* Sn$_2$PbS$_3$ (10-10) in P-3m1, 3.6 Å thin film: PET-MAD-S 1.6 (machine-learned potential) surface formation energy 0.4 J/m^2
* tungsten (1 1 0), 11.2 Å thin film: DFT-PBE (remark: doubtful: it includes the strain energy of another functional's geometry) surface formation energy 3.3 J/m^2 [experiment: W (Im-3m): mean surface energy 2.9 J/m² (crystal-vapor)]
* Pt2Si in I4/mmm, (100) surface, 3.9 Å film: DFT (LDA) (remark: doubtful: it includes the strain energy of another functional's geometry) surface formation energy 2.0 J/m^2
* In$_3$AlN$_4$ (11-20) in P3m1, 5.1 Å thin film: CHGNet 0.3.0 (machine-learned potential) surface formation energy 0.8 J/m^2
* IrCuAl$_2$ (10-10) in P6$_3$mc, 7.2 Å thin film: DFT-PBEsol surface formation energy 2.0 J/m^2
* CdZnS$_2$ (11-20) in R3m, 7.9 Å thin film: PW91 surface formation energy 0.4 J/m^2
* Ti$_2$Ni$_2$GeSi (1 0 0) in Pmn2$_1$, 3.6 Å thin film: DFT-PBE (remark: doubtful: it includes the strain energy of another functional's geometry) surface formation energy 2.1 J/m^2
* dicalcium germanide (0 1 0) in Pnma, 9.6 Å thin film: PET-OMat-S (machine-learned potential) surface formation energy 0.7 J/m^2
* RuCo$_2$ (0001) in P-3m1, 18.3 Å thin film: DFT-PBE (remark: not the ground state; doubtful: it includes the strain energy of another functional's geometry) surface formation energy 2.3 J/m^2
* PdCu$_5$ (1 0 0) in C2/m, 6.3 Å thin film: MEAM (force field) surface formation energy 1.0 J/m^2
* LiHg$_3$ (0001) in P6$_3$/mmc, 9.4 Å thin film: WC (remark: doubtful: it includes the strain energy of another functional's geometry) surface formation energy 0.5 J/m^2
* purple plague (AuAl$_2$), (1 1 1)-oriented surface, 3.5 Å thin film: DFT-PBEsol surface formation energy 1.0 J/m^2
* WMo in Cmmm, (010) surface, 13.5 Å film: MACE-MPA-0 (machine-learned potential) surface formation energy 3.0 J/m^2
* MgAl$_5$ (0 1 0) in C2/m, 8.8 Å thin film: PBE+D3 (remark: doubtful: it includes the strain energy of another functional's geometry) surface formation energy 1.2 J/m^2
* PbSn$_4$Te$_5$ (1 1 0) in I4/mmm, 12.9 Å thin film: PET-MAD-S 1.6 (machine-learned potential) surface formation energy 0.2 J/m^2
* FeNiB (0 1 0) in Ima2, 5.0 Å thin film: DFT-PBEsol surface formation energy 3.3 J/m^2
* LiCuS$_2$ (1 0 0) in Pnnm, 5.8 Å thin film: DFT-PBE (remark: doubtful: it includes the strain energy of another functional's geometry) surface formation energy 0.2 J/m^2
* Hg$_3$SeTe$_2$ (11-20) in P3m1, 6.8 Å thin film: PET-OMat-S (machine-learned potential) surface formation energy 0.1 J/m^2
* HfZrNbN$_3$ (0 1 0) in Imm2, 4.5 Å thin film: PET-OMAD-S (machine-learned potential) surface formation energy 1.3 J/m^2
* SnGeSb$_2$ (11-20) in R3m, 4.8 Å thin film: DFT (LDA) surface formation energy 0.4 J/m^2
* monoclinic gallium(III) oxide (1 0 0), 18.2 Å thin film: DFT-PBE surface formation energy 0.5 J/m^2
* HfTaCN (11-20) in R3m, 7.9 Å thin film: rev-vdW-DF2 (remark: doubtful: it includes the strain energy of another functional's geometry) surface formation energy 3.4 J/m^2
* orthorhombic molybdenum nickel boride (0 1 0), 4.5 Å thin film: SevenNet-l3i5 (machine-learned potential) surface formation energy 2.5 J/m^2
* Si$_2$GeN$_4$ (0 1 0) in P2$_1$/m, 7.4 Å thin film: DFT (LDA) surface formation energy 2.9 J/m^2
* zinc-blende iron mononitride (1 1 0), 10.3 Å thin film: DFT-r2SCAN (remark: doubtful) surface formation energy 1.8 J/m^2
* beta-molybdenum monoboride (0 0 1) in Cmcm, 7.7 Å thin film: DFT-PBEsol surface formation energy 3.8 J/m^2
* potassium chloride (1 1 0), 8.8 Å thin film: DFT (LDA) surface formation energy 0.4 J/m^2 [experiment: KCl (Fm-3m): surface energy 0.11 J/m² (298 K)]
* HfZrS$_4$ (1 0 0) in I-4m2, 7.6 Å thin film: DFT-PBEsol (remark: doubtful: it includes the strain energy of another functional's geometry) surface formation energy 0.5 J/m^2
* bcc potassium (1 1 1), 21.4 Å thin film: PET-OMAD-S (machine-learned potential) surface formation energy 0.1 J/m^2 [experiment: K (bcc, Im-3m): mean surface energy 0.149 J/m²]
* monoclinic zirconium dioxide (0 0 1) in P2$_1$/c, 10.6 Å thin film: DFT-PBE surface formation energy 1.2 J/m^2 [experiment: ZrO2 (monoclinic, P21/c): mean surface energy 2.9 J/m² (surface enthalpy, hydrated surface, averaged over facets, calorimetry on nanoparticles)]
* barium yttrium tantalate (1 1 0) in Fm-3m, 11.9 Å thin film: SevenNet-l3i5 (machine-learned potential) surface formation energy 1.2 J/m^2
* Si3C2Ge in I-4m2, (100) surface, 4.9 Å film: DFT-PBE (remark: doubtful: it includes the strain energy of another functional's geometry) surface formation energy 1.4 J/m^2